Crystal & Space group & Method & Result \\
\hline
AlLaSc & P4/nmm & r²SCAN & unscreened Drude ħω_p 3.12 eV; lowest bare plasma energy over all polarisations 1.72 eV; lowest plasmon excitation energy 12.15 eV; plasmonic figure of merit −ε′/ε″ at 633 nm 0.20; total solar absorptance of an opaque surface 41 %; visible light transmittance of a 10 nm film 26 % \\
Pt$_{3}$Sr$_{2}$Zn$_{4}$ & Cmce & r²SCAN & unscreened Drude ħω_p 3.70 eV; lowest bare plasma energy over all polarisations 2.96 eV; lowest plasmon excitation energy 11.24 eV; plasmonic figure of merit −ε′/ε″ at 633 nm 0.26; total solar absorptance of an opaque surface 39 %; visible light transmittance of a 10 nm film 30 % \\
Ge$_{2}$La$_{2}$Te & R$\bar{3}$m & r²SCAN+rVV10 & unscreened Drude ħω_p 3.41 eV; lowest bare plasma energy over all polarisations 1.57 eV; lowest plasmon excitation energy 14.10 eV; plasmonic figure of merit −ε′/ε″ at 633 nm 0.20; total solar absorptance of an opaque surface 49 %; visible light transmittance of a 10 nm film 41 % \\
Ba$_{4}$I$_{4}$Te & C2/m & r²SCAN+rVV10 & unscreened Drude ħω_p 2.41 eV; lowest bare plasma energy over all polarisations 1.56 eV; lowest plasmon excitation energy 1.67 eV; above-plasmon transparency window width 2.08 eV; total solar absorptance of an opaque surface 67 %; visible light transmittance of a 10 nm film 94 % \\
Ca4Cu2Zn3 & C2/m & r²SCAN & unscreened Drude ħω_p 3.91 eV; lowest bare plasma energy over all polarisations 3.13 eV; lowest plasmon excitation energy 10.48 eV; plasmonic figure of merit −ε′/ε″ at 633 nm 1.4; total solar absorptance of an opaque surface 28 %; visible light transmittance of a 10 nm film 45 % \\
Al$_{4}$Co$_{3}$Pd & P4/mmm & r²SCAN & unscreened Drude ħω_p 4.21 eV; lowest plasmon excitation energy 19.22 eV; total solar absorptance of an opaque surface 46 %; visible light transmittance of a 10 nm film 36 %; mean imaginary dielectric constant ε₂ due to interband transitions at wavelengths of 800 to 2500 nm 25 \\
V3Mo2Ru & Cmmm & r²SCAN & unscreened Drude ħω_p 5.75 eV; lowest bare plasma energy over all polarisations 5.70 eV; lowest plasmon excitation energy 11.02 eV; total solar absorptance of an opaque surface 35 %; visible light transmittance of a 10 nm film 13 %; hyperbolic bandwidth 0.00 eV \\
HfPt$_{2}$Zn$_{2}$ & Fddd & r²SCAN & unscreened Drude ħω_p 2.35 eV; lowest bare plasma energy over all polarisations 1.98 eV; lowest plasmon excitation energy 11.73 eV; total solar absorptance of an opaque surface 45 %; visible light transmittance of a 10 nm film 20 %; hyperbolic bandwidth 0.00 eV \\
AlFeRuSi & F$\bar{4}$3m & r²SCAN & unscreened Drude ħω_p 4.92 eV; lowest plasmon excitation energy 23.52 eV; total solar absorptance of an opaque surface 48 %; visible light transmittance of a 10 nm film 28 %; mean imaginary dielectric constant ε₂ due to interband transitions at wavelengths of 800 to 2500 nm 16 \\
CrNb & Pm$\bar{3}$m & r²SCAN & unscreened Drude ħω_p 6.99 eV; lowest plasmon excitation energy 11.13 eV; total solar absorptance of an opaque surface 40 %; visible light transmittance of a 10 nm film 13 %; mean imaginary dielectric constant ε₂ due to interband transitions at wavelengths of 800 to 2500 nm 10 \\
CuAs2Se & P3m1 & r²SCAN+rVV10 & unscreened Drude ħω_p 4.21 eV; lowest bare plasma energy over all polarisations 3.14 eV; lowest plasmon excitation energy 1.33 eV; above-plasmon transparency window width 0.00 eV; total solar absorptance of an opaque surface 55 %; visible light transmittance of a 10 nm film 37 % \\
MgNi$_{3}$Ti$_{2}$ & P4/mmm & r²SCAN & unscreened Drude ħω_p 4.06 eV; lowest bare plasma energy over all polarisations 3.98 eV; lowest plasmon excitation energy 14.79 eV; total solar absorptance of an opaque surface 45 %; visible light transmittance of a 10 nm film 31 %; hyperbolic bandwidth 0.00 eV \\